Relaxed structures from a DFT study of Al3Sc (Pm-3m); L12 structure, in biaxial tension in (111)

They can include metastable forms, forms that only their symmetry keeps from distorting, and reference structures, such as a clean host or a free molecule. Many lattices were held, and may come from another functional.

The crystal (Al3Sc), relaxed in r2SCAN with its biaxial tensile strain held at 0.8% and its other strains free:
{"group": "R-3m", "cell": {"a": 5.82, "c": 7.052}, "sites": [["Al", "9e", 0, 0.5, 0], ["Sc", "3a", 0, 0, 0]]}

The crystal (Al3Sc), relaxed in r2SCAN with its biaxial tensile strain held at 2% and its other strains free:
{"group": "R-3m", "cell": {"a": 5.889, "c": 7.02}, "sites": [["Al", "9e", 0, 0.5, 0], ["Sc", "3a", 0, 0, 0]]}

The crystal (Al3Sc), relaxed in r2SCAN with its biaxial tensile strain held at 4% and its other strains free:
{"group": "R-3m", "cell": {"a": 6.005, "c": 6.959}, "sites": [["Al", "9e", 0, 0.5, 0], ["Sc", "3a", 0, 0, 0]]}

The crystal (Al3Sc), relaxed in r2SCAN with its biaxial tensile strain held at 6% and its other strains free:
{"group": "R-3m", "cell": {"a": 6.12, "c": 6.898}, "sites": [["Al", "9e", 0, 0.5, 0], ["Sc", "3a", 0, 0, 0]]}

The crystal (Al3Sc), relaxed in r2SCAN with its biaxial tensile strain held at 8% and its other strains free:
{"group": "R-3m", "cell": {"a": 6.236, "c": 6.844}, "sites": [["Al", "9e", 0, 0.5, 0], ["Sc", "3a", 0, 0, 0]]}

The crystal (Al3Sc), relaxed in r2SCAN with its biaxial tensile strain held at 10% and its other strains free:
{"group": "R-3m", "cell": {"a": 6.351, "c": 6.789}, "sites": [["Al", "9e", 0, 0.5, 0], ["Sc", "3a", 0, 0, 0]]}

The crystal (Al3Sc), relaxed in r2SCAN with its biaxial tensile strain held at 12% and its other strains free:
{"group": "R-3m", "cell": {"a": 6.467, "c": 6.732}, "sites": [["Al", "9e", 0, 0.5, 0], ["Sc", "3a", 0, 0, 0]]}

The crystal (Al3Sc), relaxed in r2SCAN with its biaxial tensile strain held at 14% and its other strains free:
{"group": "R-3m", "cell": {"a": 6.582, "c": 6.671}, "sites": [["Al", "9e", 0, 0.5, 0], ["Sc", "3a", 0, 0, 0]]}

The crystal (Al3Sc), relaxed in r2SCAN with its biaxial tensile strain held at 16% and its other strains free:
{"group": "R-3m", "cell": {"a": 6.698, "c": 6.607}, "sites": [["Al", "9e", 0, 0.5, 0], ["Sc", "3a", 0, 0, 0]]}

The crystal (Al3Sc), relaxed in r2SCAN with its biaxial tensile strain held at 18% and its other strains free:
{"group": "R-3m", "cell": {"a": 6.813, "c": 6.549}, "sites": [["Al", "9e", 0, 0.5, 0], ["Sc", "3a", 0, 0, 0]]}

The crystal (Al3Sc), relaxed in r2SCAN with its biaxial tensile strain held at 22% and its other strains free:
{"group": "R-3m", "cell": {"a": 7.044, "c": 6.441}, "sites": [["Al", "9e", 0, 0.5, 0], ["Sc", "3a", 0, 0, 0]]}

The crystal (Al3Sc), relaxed in r2SCAN with its biaxial tensile strain held at 24% and its other strains free:
{"group": "R-3m", "cell": {"a": 7.16, "c": 6.375}, "sites": [["Al", "9e", 0, 0.5, 0], ["Sc", "3a", 0, 0, 0]]}

The crystal (Al3Sc), relaxed in r2SCAN with its biaxial tensile strain held at 20% and its other strains free:
{"group": "R-3m", "cell": {"a": 6.929, "c": 6.496}, "sites": [["Al", "9e", 0, 0.5, 0], ["Sc", "3a", 0, 0, 0]]}

The crystal (Al3Sc), relaxed in r2SCAN with its biaxial tensile strain held at 26% and its other strains free:
{"group": "R-3m", "cell": {"a": 7.275, "c": 6.286}, "sites": [["Al", "9e", 0, 0.5, 0], ["Sc", "3a", 0, 0, 0]]}

The crystal (Al3Sc), relaxed in PBEsol with its biaxial tensile strain held at 0.8% and its other strains free:
{"group": "R-3m", "cell": {"a": 5.806, "c": 7.033}, "sites": [["Al", "9e", 0, 0.5, 0], ["Sc", "3a", 0, 0, 0]]}

The crystal (Al3Sc), relaxed in PBEsol with its biaxial tensile strain held at 2% and its other strains free:
{"group": "R-3m", "cell": {"a": 5.875, "c": 6.998}, "sites": [["Al", "9e", 0, 0.5, 0], ["Sc", "3a", 0, 0, 0]]}

The crystal (Al3Sc), relaxed in PBEsol with its biaxial tensile strain held at 4% and its other strains free:
{"group": "R-3m", "cell": {"a": 5.99, "c": 6.933}, "sites": [["Al", "9e", 0, 0.5, 0], ["Sc", "3a", 0, 0, 0]]}

The crystal (Al3Sc), relaxed in PBEsol with its biaxial tensile strain held at 6% and its other strains free:
{"group": "R-3m", "cell": {"a": 6.105, "c": 6.871}, "sites": [["Al", "9e", 0, 0.5, 0], ["Sc", "3a", 0, 0, 0]]}

The crystal (Al3Sc), relaxed in PBEsol with its biaxial tensile strain held at 8% and its other strains free:
{"group": "R-3m", "cell": {"a": 6.22, "c": 6.814}, "sites": [["Al", "9e", 0, 0.5, 0], ["Sc", "3a", 0, 0, 0]]}

The crystal (Al3Sc), relaxed in PBEsol with its biaxial tensile strain held at 10% and its other strains free:
{"group": "R-3m", "cell": {"a": 6.335, "c": 6.757}, "sites": [["Al", "9e", 0, 0.5, 0], ["Sc", "3a", 0, 0, 0]]}

The crystal (Al3Sc), relaxed in PBEsol with its biaxial tensile strain held at 12% and its other strains free:
{"group": "R-3m", "cell": {"a": 6.451, "c": 6.7}, "sites": [["Al", "9e", 0, 0.5, 0], ["Sc", "3a", 0, 0, 0]]}

The crystal (Al3Sc), relaxed in PBEsol with its biaxial tensile strain held at 14% and its other strains free:
{"group": "R-3m", "cell": {"a": 6.566, "c": 6.635}, "sites": [["Al", "9e", 0, 0.5, 0], ["Sc", "3a", 0, 0, 0]]}

The crystal (Al3Sc), relaxed in PBEsol with its biaxial tensile strain held at 16% and its other strains free:
{"group": "R-3m", "cell": {"a": 6.681, "c": 6.572}, "sites": [["Al", "9e", 0, 0.5, 0], ["Sc", "3a", 0, 0, 0]]}

The crystal (Al3Sc), relaxed in PBEsol with its biaxial tensile strain held at 18% and its other strains free:
{"group": "R-3m", "cell": {"a": 6.796, "c": 6.513}, "sites": [["Al", "9e", 0, 0.5, 0], ["Sc", "3a", 0, 0, 0]]}

The crystal (Al3Sc), relaxed in PBEsol with its biaxial tensile strain held at 20% and its other strains free:
{"group": "R-3m", "cell": {"a": 6.911, "c": 6.46}, "sites": [["Al", "9e", 0, 0.5, 0], ["Sc", "3a", 0, 0, 0]]}

The crystal (Al3Sc), relaxed in PBEsol with its biaxial tensile strain held at 24% and its other strains free:
{"group": "R-3m", "cell": {"a": 7.142, "c": 6.322}, "sites": [["Al", "9e", 0, 0.5, 0], ["Sc", "3a", 0, 0, 0]]}

The crystal (Al3Sc), relaxed in PBEsol with its biaxial tensile strain held at 26% and its other strains free:
{"group": "R-3m", "cell": {"a": 7.257, "c": 6.212}, "sites": [["Al", "9e", 0, 0.5, 0], ["Sc", "3a", 0, 0, 0]]}

The crystal (Al3Sc), relaxed in PBEsol with its biaxial tensile strain held at 22% and its other strains free:
{"group": "R-3m", "cell": {"a": 7.027, "c": 6.398}, "sites": [["Al", "9e", 0, 0.5, 0], ["Sc", "3a", 0, 0, 0]]}

The crystal (Al3Sc), relaxed in RPBE with its biaxial tensile strain held at 0.8% and its other strains free:
{"group": "R-3m", "cell": {"a": 5.896, "c": 7.139}, "sites": [["Al", "9e", 0, 0.5, 0], ["Sc", "3a", 0, 0, 0]]}

The crystal (Al3Sc), relaxed in RPBE with its biaxial tensile strain held at 2% and its other strains free:
{"group": "R-3m", "cell": {"a": 5.966, "c": 7.102}, "sites": [["Al", "9e", 0, 0.5, 0], ["Sc", "3a", 0, 0, 0]]}

The crystal (Al3Sc), relaxed in RPBE with its biaxial tensile strain held at 4% and its other strains free:
{"group": "R-3m", "cell": {"a": 6.083, "c": 7.032}, "sites": [["Al", "9e", 0, 0.5, 0], ["Sc", "3a", 0, 0, 0]]}

The crystal (Al3Sc), relaxed in RPBE with its biaxial tensile strain held at 6% and its other strains free:
{"group": "R-3m", "cell": {"a": 6.2, "c": 6.968}, "sites": [["Al", "9e", 0, 0.5, 0], ["Sc", "3a", 0, 0, 0]]}

The crystal (Al3Sc), relaxed in RPBE with its biaxial tensile strain held at 8% and its other strains free:
{"group": "R-3m", "cell": {"a": 6.317, "c": 6.909}, "sites": [["Al", "9e", 0, 0.5, 0], ["Sc", "3a", 0, 0, 0]]}

The crystal (Al3Sc), relaxed in RPBE with its biaxial tensile strain held at 10% and its other strains free:
{"group": "R-3m", "cell": {"a": 6.434, "c": 6.851}, "sites": [["Al", "9e", 0, 0.5, 0], ["Sc", "3a", 0, 0, 0]]}

The crystal (Al3Sc), relaxed in RPBE with its biaxial tensile strain held at 12% and its other strains free:
{"group": "R-3m", "cell": {"a": 6.551, "c": 6.794}, "sites": [["Al", "9e", 0, 0.5, 0], ["Sc", "3a", 0, 0, 0]]}

The crystal (Al3Sc), relaxed in RPBE with its biaxial tensile strain held at 14% and its other strains free:
{"group": "R-3m", "cell": {"a": 6.668, "c": 6.728}, "sites": [["Al", "9e", 0, 0.5, 0], ["Sc", "3a", 0, 0, 0]]}

The crystal (Al3Sc), relaxed in RPBE with its biaxial tensile strain held at 16% and its other strains free:
{"group": "R-3m", "cell": {"a": 6.785, "c": 6.665}, "sites": [["Al", "9e", 0, 0.5, 0], ["Sc", "3a", 0, 0, 0]]}

The crystal (Al3Sc), relaxed in RPBE with its biaxial tensile strain held at 18% and its other strains free:
{"group": "R-3m", "cell": {"a": 6.902, "c": 6.607}, "sites": [["Al", "9e", 0, 0.5, 0], ["Sc", "3a", 0, 0, 0]]}

The crystal (Al3Sc), relaxed in RPBE with its biaxial tensile strain held at 20% and its other strains free:
{"group": "R-3m", "cell": {"a": 7.019, "c": 6.554}, "sites": [["Al", "9e", 0, 0.5, 0], ["Sc", "3a", 0, 0, 0]]}

The crystal (Al3Sc), relaxed in RPBE with its biaxial tensile strain held at 24% and its other strains free:
{"group": "R-3m", "cell": {"a": 7.253, "c": 6.421}, "sites": [["Al", "9e", 0, 0.5, 0], ["Sc", "3a", 0, 0, 0]]}

The crystal (Al3Sc), relaxed in RPBE with its biaxial tensile strain held at 26% and its other strains free:
{"group": "R-3m", "cell": {"a": 7.37, "c": 6.32}, "sites": [["Al", "9e", 0, 0.5, 0], ["Sc", "3a", 0, 0, 0]]}

The crystal (Al3Sc), relaxed in RPBE with its biaxial tensile strain held at 22% and its other strains free:
{"group": "R-3m", "cell": {"a": 7.136, "c": 6.493}, "sites": [["Al", "9e", 0, 0.5, 0], ["Sc", "3a", 0, 0, 0]]}
